DFT results

## BaZrO3 with the perovskite structure, (110) film at 0% biaxial strain, space group C2/c
r²SCAN+rVV10 results
remark: not checked against measurements; its symmetry isn't settled
mean bond length of Ba: 2.961 Å
shortest bond of Ba: 2.901 Å
effective coordination number of Ba: 11.9
largest displacement of Ba from its ideal site: 0.00 Å
mean bond length of Zr: 2.098 Å
shortest bond of Zr: 2.098 Å

## perovskite SrTiO3 with 3 Ba for Sr in 4 formula units, lowest arrangement found, (001) film at +3% biaxial strain, space group Pmm2
r²SCAN+rVV10 results
remark: not checked against measurements; for one orientation of the dopants
mean bond length of Ba: 2.846 Å
shortest bond of Ba: 2.753 Å
effective coordination number of Ba: 11.7
largest displacement of Ba from its ideal site: 0.15 Å
mean bond length of Sr: 2.789 Å
shortest bond of Sr: 2.623 Å